Calculated properties

aqueous oxidation of the Si-Si bond of Si(OSiH3)(SiH3)(OH)-SiH3 (a cluster model of silicon with oxygen) by HO2⁻, stepwise oxidative pathway, 1 M etchant, 3 added explicit waters / ωB97M-V/C-PCM//B3LYP-D4 (remark: this method missed its lab check) / Gibbs energy of activation at 25 °C taken as the largest increase from the reactants or any preceding minimum: 28.3 kJ/mol / log10 of the reaction rate per bond in 1/s from the Eyring equation at 25 °C with 1 M etchant: 7.8